DFT results

According to DFT-r2SCAN, C on N's site next to Si on Al's site in wurtzite AlN (P63mc) (charge 0, Cs symmetry, atom: the defect's Si, with 1 C and 3 N as neighbours) has an on-site force constant (stiffest axis, with all other atoms held) of 35.5 eV/Å², an on-site force constant (middle axis, with all other atoms held) of 27.0 eV/Å² and an on-site force constant (softest axis, with all other atoms held) of 26.3 eV/Å².
At the DFT-r2SCAN level, a substitutional Sc impurity at the Ga site neighboring a substitutional Si impurity at the Ga site (ScGa–SiGa) in wurtzite GaN (charge +1, C1 symmetry, atom: the defect's Si, with 4 N as neighbours) shows an on-site force constant (stiffest axis, with all other atoms held) of 32.1 eV/Å², an on-site force constant (middle axis, with all other atoms held) of 30.2 eV/Å² and an on-site force constant (softest axis, with all other atoms held) of 28.3 eV/Å².